[r²SCAN] non-crystalline InGaZnO4, In atom (with a share of the trapped electrons; neighbours O at 2.13, 2.16, 2.26, 2.34 and 2.47 Å; nearest metal In at 2.96 Å; 3.86 Å from the defect) at an O vacancy holding one H (charge -1; as H on metal; the missing O was bonded to 3 In; nearest metals In at 1.9 Å, In at 2.0 Å, In at 2.2 Å, Zn at 3.0 Å and In at 3.1 Å) (remark: such values missed their lab check, which had only other elements; a learned potential made the glass; it may ionize in a larger cell; metals trap two of the electrons, and in HSE06 such forms are almost never as stable as charge +1): QCC C_Q for In-115 = -229 MHz, quadrupole asymmetry parameter η = 0.65